First-principles data

Crystal; Space group; System; Theory; Result
ordered Hf0.5Zr0.5Cl4; P2; -; PBE+D3(BJ); "cell length a 6.193 Å; length of lattice vector b 7.395 Å; c-axis length 6.318 Å; ρ_calc 3.351 g/cm3; mean nearest-neighbour (NN) spacing 2.386 Å; conventional unit cell angle β 108.6 deg"
ordered GaAs0.5Sb0.5; Pmm2; -; PBE; "cell length a 4.236 Å; length of lattice vector b 12.76 Å; c-axis length 5.972 Å"
SnPbSTe; R3m; Cl(Te), doped with 7.69% chlorine; PBE; "cell length a 4.390 Å; c-axis length 21.55 Å; doped-site bond distance d_avg, averaged over the 6 nearest neighbours 3.271 Å; relative change in volume per atom -0.309 %"
MoSiC2; P3m1; -; PBEsol; "cell length a 3.096 Å; c-axis length 10.98 Å"
cubic YSn3; -; Hf(Y), doped with 25% hafnium; r²SCAN; "cell length a 4.667 Å; doped-site bond distance d_avg, averaged over the 12 nearest neighbours 3.238 Å; relative change in volume per atom -1.896 %"
SrSe2; I4/mcm; -; PBEsol; "cell length a 6.345 Å; c-axis length 7.955 Å"
Al7P4As3; R3m; -; PBE; "cell length a 3.960 Å; c-axis length 67.92 Å"
SnSi5; P-3m1; -; PBEsol; "cell length a 3.946 Å; c-axis length 19.67 Å"
GaAlAsSb; P3m1; under -2% of biaxial strain in the (0001) plane (on the ordered crystal's own axes); LDA; "cell length a 4.034 Å; c-axis length 6.878 Å"
TaSi5Ge6; P-4m2; -; PBEsol; "cell length a 3.921 Å; c-axis length 17.20 Å"
ordered In0.8Al0.2As; R3m; -; PBE; "cell length a 4.313 Å; c-axis length 52.80 Å; ρ_calc 5.042 g/cm3; mean nearest-neighbour (NN) spacing 2.614 Å; separation of the closest pair of atoms 2.478 Å"
ordered W0.5Mo0.5Se2; P-6m2; P(Se) (next to 3 W), 1 out of 16; PBE+D3(BJ); "cell length a 3.281 Å; c-axis length 12.54 Å; doped-site bond distance d_avg, averaged over the 3 nearest neighbours 2.413 Å; relative change in volume per atom -1.412 %"